Computed values

Compound, Symmetry, Case, Method, Remark, Workfunction [eV]
NiIn3(100) slab, "P42/mnm, tetragonal", film thickness 10.1 Å, HSEsol, -, 4.16
MgPt2In, -, "slab cut parallel to the (100) plane, film thickness ca. 8 Å, Miller indices {110} referred to the underlying tetragonal lattice", PBEsol, -, 4.25
GdCd3, P63/mmc, "(10-10) surface, 11.4 Å film", HSEsol, -, 3.25
LaPt2Ge(100) slab, "Pnma, orthorhombic", film thickness 11.4 Å, HSE06, -, 4.61
Ba3Sr2Pd(100) slab, "Immm, orthorhombic", film thickness 8.7 Å, r2SCAN, -, 2.44
Ba4PtP, -, "(001) film, about 10 Å thick (on the ordered crystal's own axes), with Pd for the outermost Pt", HSE06, -, 2.32
LaTa2Ru3(110) slab, "P4/mmm, tetragonal", film thickness 6.6 Å, HSE06, -, 3.83
Y3Cu4Zn2(110) slab, "C2/m, monoclinic", film thickness 11.6 Å, PBEsol, -, 3.60
TiCo2P2(11-20) slab, "P-3m1, trigonal", film thickness 7.2 Å, r2SCAN, -, 4.59
Mg3Y3Ir2Au, -, "(10-10) film, about 13 Å thick (on the ordered crystal's own axes), with Sc for the outermost Y", PBEsol, -, 3.32
Bi2Te3, -, "bromine-on-tellurium substitution (BrTe) (site 2 of 3) in a sheet, 1 out of 18", HSE06, doubtful, 4.01
Ta8Sn, I4/mmm, "(100) surface, 9.8 Å film", HSE06, -, 4.01
RhPdO2 delafossite(10-10) slab, -, film thickness 5.2 Å, MS-PBEl, -, 4.85
Ti2PtNi2, -, "slab cut parallel to the (100) plane, thickness: approx. 10 Å, indexing: ordered cell", HSE06, -, 3.94
Sc2RuIr, -, "slab cut parallel to the (110) plane, thickness ≈ 9 Å, Ag substituted for the outermost Ir", PBEsol, -, 4.20
PdIn, P213, "(001) surface, 10.4 Å film", r2SCAN, -, 4.35
ScPd5Ag2, -, "slab cut parallel to the (100) plane, thickness ≈ 8 Å, indexed as {110} in the underlying tetragonal cell, Zn substituted for the outermost Ag", HSE12, -, 4.31
HfSTe, P2/m, "sheet, 2 layers", rVV10, -, 5.10
MgPtIn, -, "(110) film, about 11 Å thick, with Cd for the outermost In", TM, -, 3.94
PtNiZn3(010) slab, "C2/c, monoclinic", film thickness 13.6 Å, HSE06, -, 3.65
RhPt2Cu8(001) slab, "C2/m, monoclinic", film thickness 11.1 Å, r2SCAN, -, 4.63
HfCoGe(001) slab, "Pnma, orthorhombic", film thickness 10.7 Å, HISS, -, 3.62
Co2Ga2Sn, P-3m1, "(0001) surface, 14.6 Å film", PBEsol, -, 4.72
beta-Po(11-20) slab, -, film thickness 11.9 Å, LDA, doubtful, 4.65